DFT results

compound & symmetry & theory & DOS at E$_{F}$ [per eV per atom] \\
\hline
C3 Hf2 In3 Zr4 & C2/c, #15 & DFT-r2SCAN & 0.25 \\